Computed values

According to RPBE on rescaled rev-vdW-DF2 geometries, F in place of one Si atom in the top plane of the Mo/Si-terminated tetragonal MoSi2(110) surface (F shifts off the site during geometry optimization) (remark: the same calculation in rev-vdW-DF2 missed its lab check on pure metals) has an incorporation energy of F in place of Si (F supplied by gaseous HF minus ½ H2, displaced atom going to crystalline Si) of 0.23 eV and a segregation energy ΔE_seg referenced to a like site 4.5 Å beneath the surface (negative values favour this site) of -3.47 eV. According to BEEF-vdW on rescaled rev-vdW-DF2 geometries, Al-substituted Ru(0001) (one host atom replaced in the top layer) (remark: the same calculation in rev-vdW-DF2 missed its lab check on pure metals) has a substitutional energy of Al at the Ru site (μ_Al and μ_Ru from the pure solids) of -1.64 eV and a segregation energy ΔE_seg referenced to a like site 4.2 Å beneath the surface (negative values favour this site) of -0.97 eV. According to r²SCAN+rVV10 on rescaled rev-vdW-DF2 geometries, W in place of one Ir atom 3.8 Å below the Ir(100) surface (remark: the same calculation in rev-vdW-DF2 missed its lab check on pure metals; the real surface reconstructs, unlike this one) has a substitutional energy of W at the Ir site (μ_W and μ_Ir from the pure solids) of -0.94 eV. At the r²SCAN+rVV10 on rescaled rev-vdW-DF2 geometries level, the Si/Ti-terminated (131) surface of C54-type TiSi2 containing one O-on-Ti point defect 2.8 Å deep (O relaxes to an off-site position, axes chosen so that a < b < c) (remark: the same calculation in rev-vdW-DF2 missed its lab check on pure metals) shows a substitutional formation energy E_f (μ_O from gaseous H2O minus H2, μ_Ti from bulk solid Ti) of 3.41 eV and a segregation energy ΔE_seg referenced to a like site 4.6 Å beneath the surface (negative values favour this site) of -0.12 eV. At the rev-vdW-DF2 level, Sb in place of one Si atom 0.4 Å below the Si-terminated ZrSi2(021) surface (axes c < a < b) (remark: this method missed its lab check on pure metals) shows a formation energy of substitutional Sb at the Si site relative to SbH3(g) − 3/2 H2(g) and Si(s) of -2.41 eV and a segregation energy ΔE_seg referenced to a like site 5.3 Å beneath the surface (negative values favour this site) of -1.47 eV. According to RPBE on r²SCAN geometries, Al_Ru in a-Ru50Zr50 (site average) (remark: not checked against measurements; a learned potential made the glass) has a formation energy of the substitutional atom, bulk Al and Ru references of -0.44 eV. According to rev-vdW-DF2, F_Si in NiSi2(111) (Si termination, depth 4.6 Å) (F shifts off the site during geometry optimization) (remark: this method missed its lab check on pure metals) has an incorporation energy of F in place of Si (F supplied by gaseous HF minus ½ H2, displaced atom going to crystalline Si) of 1.68 eV. At the BEEF-vdW on rescaled rev-vdW-DF2 geometries level, one niobium atom incorporated on the silicon sublattice of NiSi at 2.5 Å below the Ni/Si-terminated (111) face (axis convention b < a < c) (remark: the same calculation in rev-vdW-DF2 missed its lab check on pure metals; a whole plane shifted sideways, so it may depend on the slab's size) shows a substitutional energy of Nb at the Si site (μ_Nb and μ_Si from the pure solids) of 1.00 eV and a segregation energy ΔE_seg referenced to a like site 4.9 Å beneath the surface (negative values favour this site) of -0.51 eV.